Simulation summary

At the harmonic transition-state theory on rev-vdW-DF2 level, dissociation of adsorbed B2 into 2 B adatoms on the Si-terminated CoSi$_{2}$(111) surface (remark: this method missed its lab check on barriers; the saddle has no imaginary mode on a rigid slab; the barrier may be too low, as DFT didn't follow the whole path) shows a log10 k$_{f}$(200 °C) in s⁻¹ of -4.0, a log10 k$_{f}$(300 °C) in s⁻¹ of -1.1, a log10 k$_{f}$(400 °C) in s⁻¹ of 1.1 and a log10 of the reverse rate constant in s⁻¹ at 300 °C, per site at unit coverages of 5.4.
According to harmonic transition-state theory on optB88-vdW//rev-vdW-DF2, the reaction Mo(N(CH3)2)3(NH3)* → Mo(N(CH3)2)2(NH3)* + N(CH3)2* on Mo/N-terminated β-Mo2N(001) (remark: the same calculation in rev-vdW-DF2 missed its lab check on barriers) has a log10 k$_{f}$(200 °C) in s⁻¹ of 11.7, a log10 k$_{f}$(300 °C) in s⁻¹ of 11.9, a log10 k$_{f}$(400 °C) in s⁻¹ of 12.1 and a log10 of the reverse rate constant in s⁻¹ at 300 °C, per site at unit coverages of 3.4.
According to harmonic transition-state theory on optB88-vdW//rev-vdW-DF2, the reaction Al(N(CH3)2)F2* → Al(N(CH3)2)F* + F* on Al-terminated RuAl(100) (remark: the same calculation in rev-vdW-DF2 missed its lab check on barriers) has a log10 k$_{f}$(200 °C) in s⁻¹ of 1.5, a log10 k$_{f}$(300 °C) in s⁻¹ of 3.5, a log10 k$_{f}$(400 °C) in s⁻¹ of 4.8, a log10 of the reverse rate constant in s⁻¹ at 300 °C, per site at unit coverages of 8.8 and a log10 of the probability of reaction per surface impingement from the gas at 300 °C of 0.0.
According to harmonic transition-state theory on r2SCAN+rVV10//rev-vdW-DF2, the surface reaction CH$_{3}$C(CH$_{2}$)(CH$_{3}$)NH$_{2}$_ads → CH$_{3}$C(CH)(CH$_{3}$)NH$_{2}$_ads + H_ads on single-crystal Ru(0001) (remark: the same calculation in rev-vdW-DF2 missed its lab check on barriers) has a log10 k$_{f}$(200 °C) in s⁻¹ of 10.3, a log10 k$_{f}$(300 °C) in s⁻¹ of 10.9, a log10 k$_{f}$(400 °C) in s⁻¹ of 11.2 and a log10 of the reverse rate constant in s⁻¹ at 300 °C, per site at unit coverages of 6.3.